Calculations on ScHf2N2 in Immm with the Boltzmann equation for a metal (on r2SCAN's electron-phonon coupling, with PBEsol's spin-orbit correction) yield a r2SCAN electron mean free path at 300 K, including any spin-orbit correction of 4.4 nm, a phonon contribution to the electrical resistivity at 300 K of 36.54 μΩ-cm, a r2SCAN square-wire resistivity ρ (w = 8 nm, T = 300 K, any SOC correction included) of 36.6 μΩ-cm, a Drude momentum relaxation time of electrons at 300 K in r2SCAN, with any spin-orbit coupling correction included of 7.3 fs, a maximum-to-minimum directional resistivity ratio from r2SCAN with any spin-orbit coupling correction of 1.81 and a phonon-limited resistivity at 300 K along the most conductive direction (r2SCAN, with any spin-orbit correction) of 26.98 μΩ-cm.
Calculations on La4GeTe3 in I4/mmm with the Boltzmann equation for a metal (on r2SCAN's electron-phonon coupling, with PBEsol's spin-orbit correction) yield a r2SCAN electron mean free path at 300 K, including any spin-orbit correction of 8.1 nm, a r2SCAN electron-phonon resistivity at 300 K, SOC-corrected where applicable of 29.76 μΩ-cm, a r2SCAN square-wire resistivity ρ (w = 8 nm, T = 300 K, any SOC correction included) of 46.4 μΩ-cm, a Drude momentum relaxation time of electrons at 300 K in r2SCAN, with any spin-orbit coupling correction included of 13.0 fs, a ratio of the largest to the smallest principal resistivity of 1.28 and a phonon contribution to the resistivity at T = 300 K along the best-conducting axis of 27.61 μΩ-cm.
Calculations on Sr2Pt3ZnSi4 in P-4m2 with the Boltzmann equation for a metal (on r2SCAN's electron-phonon coupling, with PBEsol's spin-orbit correction) yield a r2SCAN electron mean free path at 300 K, including any spin-orbit correction of 5.4 nm, a r2SCAN electron-phonon resistivity at 300 K, SOC-corrected where applicable of 28.54 μΩ-cm, a r2SCAN square-wire resistivity ρ (w = 8 nm, T = 300 K, any SOC correction included) of 34.1 μΩ-cm, a Drude momentum relaxation time of electrons at 300 K in r2SCAN, with any spin-orbit coupling correction included of 7.6 fs, a maximum-to-minimum directional resistivity ratio from r2SCAN with any spin-orbit coupling correction of 2.72 and a phonon-limited resistivity at 300 K along the most conductive direction (r2SCAN, with any spin-orbit correction) of 22.53 μΩ-cm.
Calculations on L12 VRh3 with phonons alone in r2SCAN, at 300 K yield a r2SCAN electron mean free path at 300 K, including any spin-orbit correction of 10.2 nm and a r2SCAN electron-phonon resistivity at 300 K, SOC-corrected where applicable of 10.46 μΩ-cm.
Calculations on Pa3Al in I4/mmm with the Boltzmann equation for a metal (on r2SCAN's electron-phonon coupling, with PBEsol's spin-orbit correction) yield a r2SCAN electron mean free path at 300 K, including any spin-orbit correction of 4.5 nm, a r2SCAN electron-phonon resistivity at 300 K, SOC-corrected where applicable of 27.50 μΩ-cm, a r2SCAN square-wire resistivity ρ (w = 8 nm, T = 300 K, any SOC correction included) of 36.2 μΩ-cm, an electron momentum relaxation time at 300 K (Drude model) of 10.6 fs, a maximum-to-minimum directional resistivity ratio from r2SCAN with any spin-orbit coupling correction of 1.58 and a phonon-limited resistivity at 300 K along the most conductive direction (r2SCAN, with any spin-orbit correction) of 24.14 μΩ-cm.
Calculations on ZrSnGe in Cmcm with the Boltzmann equation for a metal (on r2SCAN's electron-phonon coupling, with PBEsol's spin-orbit correction) yield a r2SCAN electron mean free path at 300 K, including any spin-orbit correction of 7.5 nm, a r2SCAN electron-phonon resistivity at 300 K, SOC-corrected where applicable of 36.09 μΩ-cm, a r2SCAN square-wire resistivity ρ (w = 8 nm, T = 300 K, any SOC correction included) of 49.8 μΩ-cm, a Drude momentum relaxation time of electrons at 300 K in r2SCAN, with any spin-orbit coupling correction included of 11.8 fs, a ratio of the largest to the smallest principal resistivity of 3.39 and a phonon contribution to the resistivity at T = 300 K along the best-conducting axis of 26.88 μΩ-cm.
Calculations on LaIrSi3 in I4mm with the Boltzmann equation for a metal (on r2SCAN's electron-phonon coupling, with PBEsol's spin-orbit correction) yield a r2SCAN electron mean free path at 300 K, including any spin-orbit correction of 8.1 nm, a phonon contribution to the electrical resistivity at 300 K of 27.18 μΩ-cm, a r2SCAN square-wire resistivity ρ (w = 8 nm, T = 300 K, any SOC correction included) of 43.1 μΩ-cm, a Drude momentum relaxation time of electrons at 300 K in r2SCAN, with any spin-orbit coupling correction included of 12.0 fs, a maximum-to-minimum directional resistivity ratio from r2SCAN with any spin-orbit coupling correction of 1.17 and a phonon-limited resistivity at 300 K along the most conductive direction (r2SCAN, with any spin-orbit correction) of 24.51 μΩ-cm.
With phonons alone in r2SCAN, at 300 K, we obtain for TiNbC2 in R-3m a r2SCAN electron mean free path at 300 K, including any spin-orbit correction of 5.6 nm and a phonon contribution to the electrical resistivity at 300 K of 18.84 μΩ-cm.
Calculations on Zr2TiC2 in C2/m with phonons alone in r2SCAN, at 300 K yield a r2SCAN electron mean free path at 300 K, including any spin-orbit correction of 7.6 nm and a r2SCAN electron-phonon resistivity at 300 K, SOC-corrected where applicable of 29.63 μΩ-cm.
With the Boltzmann equation for a metal (on r2SCAN's electron-phonon coupling, with PBEsol's spin-orbit correction), we obtain for Hf6PtSb2 in P-62m a r2SCAN electron mean free path at 300 K, including any spin-orbit correction of 4.8 nm, a r2SCAN electron-phonon resistivity at 300 K, SOC-corrected where applicable of 42.69 μΩ-cm, a r2SCAN square-wire resistivity ρ (w = 8 nm, T = 300 K, any SOC correction included) of 19.7 μΩ-cm, a Drude momentum relaxation time of electrons at 300 K in r2SCAN, with any spin-orbit coupling correction included of 10.0 fs, a ratio of the largest to the smallest principal resistivity of 11.84 and a phonon contribution to the resistivity at T = 300 K along the best-conducting axis of 16.63 μΩ-cm.
With the Boltzmann equation for a metal (on r2SCAN's electron-phonon coupling, with PBEsol's spin-orbit correction), we obtain for K3LiAu8 in R3m a r2SCAN electron mean free path at 300 K, including any spin-orbit correction of 6.5 nm, a r2SCAN electron-phonon resistivity at 300 K, SOC-corrected where applicable of 31.93 μΩ-cm, an electron momentum relaxation time at 300 K (Drude model) of 7.46 fs, a maximum-to-minimum directional resistivity ratio from r2SCAN with any spin-orbit coupling correction of 1.21 and a phonon-limited resistivity at 300 K along the most conductive direction (r2SCAN, with any spin-orbit correction) of 30.07 μΩ-cm.
Calculations on ScTi2N3 in P-3m1 with phonons alone in r2SCAN, at 300 K yield a r2SCAN electron mean free path at 300 K, including any spin-orbit correction of 4.8 nm and a phonon contribution to the electrical resistivity at 300 K of 27.33 μΩ-cm.